Simulation summary

Formula; Case; Theory; Remark; Result
OH-terminated amorphous SiO₂ (4.1 OH/nm²); "reaction O-H* + (O)2TaCl3* → (O)3TaCl2* + HCl (later ligand exchange; following O-H* + TaCl5 → O-TaCl4* + HCl and then O-H* + O-TaCl4* → (O)2TaCl3* + HCl; the grafted Ta is bonded to two O of the surface), 1.45 nm² cell"; r²SCAN+rVV10; one patch of a glass that a learned potential made; "Bader charge of the reacting O atom at the transition state -1.47 e; Bader charge of the reacting H atom at the transition state 0.46 e; Bader charge of the reacting Ta atom at the transition state 2.87 e; Bader charge of the reacting Cl atom at the transition state -0.47 e"
β-Si3N4(0001) with 6.0 OH and 6.0 NH per nm²; "reaction O-[C3H9Si]* + Hf(NMe2)4 → O-Hf(NMe2)3* + [C3H9Si]NMe2 (Hf(NMe2)4 = tetrakis(dimethylamido)hafnium) at a full inhibitor layer of (dimethylamino)trimethylsilane (bound by SiMe3(NMe2) + H* → SiC3H9* + C2H7N; 2.0 per nm²), less one molecule per cell,, 1.50 nm² cell"; r²SCAN+rVV10; "an unconfirmed saddle; the slab has a lower form"; "Bader charge of the reacting O atom at the transition state -1.62 e; Bader charge of the reacting Si atom at the transition state 2.98 e; Bader charge of the reacting Hf atom at the transition state 2.39 e; Bader charge of the reacting N atom at the transition state -1.43 e"
α-Al₂O₃(0001), hydroxylated, 15.3 bridging OH groups/nm²; "reaction O-H* + (O)2MoF4* → (O)3MoF3* + HF (later ligand exchange; following O-H* + MoF6 → O-MoF5* + HF and then O-H* + O-MoF5* → (O)2MoF4* + HF; the grafted Mo is bonded to two O and one OH of the surface), 1.37 nm² cell"; r²SCAN+rVV10; -; "Bader charge of the reacting O atom at the transition state -1.44 e; Bader charge of the reacting H atom at the transition state 0.68 e; Bader charge of the reacting Mo atom at the transition state 3.00 e; Bader charge of the reacting F atom at the transition state -0.75 e"
amorphous HfO2 with 6.7 OH per nm²; "reaction HfCl4 → HfCl3* + Cl* at a full inhibitor layer of hexanethiol (bound by HexSH + OH* → C6H13S* + H2O; 4.2 per nm²), less one molecule per cell,, 1.19 nm² cell"; r²SCAN+rVV10; "an unconfirmed saddle; one patch of a glass that a learned potential made"; "Bader charge of the reacting O atom at the transition state -1.40 e; Bader charge of the reacting Cl atom at the transition state -0.73 e"
a-TiO₂ with a surface OH coverage of 4.1 per nm²; "reaction [C2H5O]* + Ru(tmm)(CO)3 → [C2H5O]Ru(tmm)(CO)2* + CO (Ru(tmm)(CO)3 = tricarbonyl(trimethylenemethane)ruthenium) at a full inhibitor layer of ethanol (bound by EtOH + OH* → C2H5O* + H2O; 4.1 per nm²), less one molecule per cell,, 1.46 nm² cell"; r²SCAN+rVV10; "an unconfirmed saddle; one patch of a glass that a learned potential made"; "Bader charge of the reacting O atom at the transition state -1.15 e; Bader charge of the reacting Ru atom at the transition state 0.90 e; Bader charge of the reacting C atom at the transition state 1.15 e"
a-WO₃ with 4.1 OH/nm² (W native oxide model); "reaction O-[C3H9Si]* + Hf(NMe2)4 → O-Hf(NMe2)3* + [C3H9Si]NMe2 (Hf(NMe2)4 = tetrakis(dimethylamido)hafnium) at a full inhibitor layer of (dimethylamino)trimethylsilane (bound by SiMe3(NMe2) + H* → SiC3H9* + C2H7N; 2.7 per nm²), 1.46 nm² cell"; r²SCAN+rVV10; "a surface atom is drawn up, over an unknown barrier; an unconfirmed saddle; one patch of a glass that a learned potential made"; "Bader charge of the reacting O atom at the transition state -1.34 e; Bader charge of the reacting Si atom at the transition state 2.99 e; Bader charge of the reacting Hf atom at the transition state 2.46 e; Bader charge of the reacting N atom at the transition state -1.39 e"
pristine W(110); "reaction [C5H13O2Si]* + Mo(CO)6 → [C5H13O2Si]Mo(CO)5* + CO at a full inhibitor layer of trimethoxy(propyl)silane (bound by Si(nPr)(OMe)3 → SiC5H13O2* + CH2O* + ½ H2; 2.0 per nm²), 1.48 nm² cell"; r²SCAN+rVV10; an unconfirmed saddle; "Bader charge of the reacting O atom at the transition state -1.40 e; Bader charge of the reacting Mo atom at the transition state 1.41 e; Bader charge of the reacting C atom at the transition state 1.18 e"
bare Mo(110); "reaction MoO2Cl2 → MoOCl2* + O* at a full inhibitor layer of butanal (bound by butanal → C4H7O* + ½ H2; 5.9 per nm²), less one molecule per cell,, 1.54 nm² cell"; r²SCAN+rVV10; the inhibitors move aside, over an unknown barrier; Bader charge of the reacting O atom at the transition state -1.11 e
Cu₂O(100) with 5.6 bridging OH per 100 Å² (model for the native oxide on copper); "reaction O-H* + HfCl4 → O-HfCl3* + HCl at a full inhibitor layer of acetic acid (bound by AcOH + OH* → C2H3O2* + H2O; 5.6 per nm²), less one molecule per cell,, 1.43 nm² cell"; r²SCAN+rVV10; an unconfirmed saddle; "Bader charge of the reacting O atom at the transition state -1.22 e; Bader charge of the reacting H atom at the transition state 0.45 e; Bader charge of the reacting Hf atom at the transition state 2.54 e; Bader charge of the reacting Cl atom at the transition state -0.52 e"
hydroxylated (1̄11) surface of monoclinic ZrO₂, with 4.5 bridging OH groups per nm²; reaction O-H* + MoOF4 → O-MoOF3* + HF, 1.33 nm² cell; r²SCAN+rVV10; -; "Bader charge of the reacting O atom at the transition state -1.14 e; Bader charge of the reacting H atom at the transition state 0.71 e; Bader charge of the reacting Mo atom at the transition state 2.89 e; Bader charge of the reacting F atom at the transition state -0.72 e"
disordered RuO2 layer on Ru(0001), with 3.8 OH per nm² (a model of ruthenium's native oxide); "reaction O-H* + Ru(EtCp)2 → O-Ru(EtCp)* + EtCpH (Ru(EtCp)2 = bis(ethylcyclopentadienyl)ruthenium) at a full inhibitor layer of (dimethylamino)trimethylsilane (bound by SiMe3(NMe2) + H* → SiC3H9* + C2H7N; 2.5 per nm²), less one molecule per cell,, 1.57 nm² cell"; r²SCAN+rVV10; "an unconfirmed saddle; its electronic state is in doubt; one patch of a glass that a learned potential made"; "Bader charge of the reacting O atom at the transition state -0.95 e; Bader charge of the reacting H atom at the transition state 0.38 e; Bader charge of the reacting Ru atom at the transition state 0.92 e; Bader charge of the reacting C atom at the transition state -0.14 e"